We ran MGGAC on MgZn2S3 (space group Imm2) and found that its computed Eg is 3.73 eV. We ran DFT (LDA) on YTi2N3 (space group I4/mmm) (pressure: 4.5 GPa) and found that its computed Eg is 0.00 eV. We ran DFT-HSE06 on Cd2Ge2P3Sb (space group C2) and found that its computed Eg is 1.03 eV. We ran DD-r²SCANH on ordered Cs0.5K0.5MgSb0.25As0.75 (space group I4mm) (+1.5% (001) biaxial strain, out-of-plane dimension fixed) and found that its computed Eg is 2.04 eV.